{"formula": "hexagonal Mn3Rb2CsF9", "sg": "P63/mmc", "xc": "PBE+U", "ΔHf [eV/atom]": -3.01}
{"formula": "orthorhombic HgPNI2", "sg": "Amm2", "case": "at 4 GPa", "xc": "rev-vdW-DF2", "longest I bond length in the first coordination shell [angstrom]": 3.007, "relative volume change [%]": -18.42}
{"formula": "orthorhombic Mo2TaTi", "sg": "Imm2", "case": "+2% biaxial strain in the (100) plane", "xc": "DFT-PBEsol", "atomic volume [Å³/atom]": 16.3}
{"formula": "tetragonal Sn4Pt", "sg": "P4/nbm", "case": "on the lattice of PtPb4", "xc": "DFT-PBEsol", "remark": "doubtful", "density of states N(E) averaged over approximately EF ± 0.2 eV [states/eV per atom]": 0.452}
{"formula": "tetragonal MoBaS4", "sg": "I41/a", "case": "-3% uniaxial strain along [001]", "xc": "AM05", "reciprocal of the direction-averaged inverse hole effective mass [m0]": 1.197, "E_strain [meV atom⁻¹]": 2.261, "uniaxial stress σ (positive in tension) [GPa]": -0.823}
{"formula": "tetragonal TiPb3O5", "sg": "I4/mcm", "xc": "LDA+U", "theoretical smallest direct gap [eV]": 1.533}
{"formula": "tetragonal Sn2In2Ag", "sg": "I4/mmm", "xc": "PET-OMAD-S (machine-learned potential)", "atomic volume [Å³/atom]": 23.8}
{"formula": "monoclinic scandium tantalate", "sg": "Pc", "xc": "DFT (LDA)", "remark": "doubtful: it includes the strain energy of another functional's geometry", "ΔHf [eV/atom]": -3.57}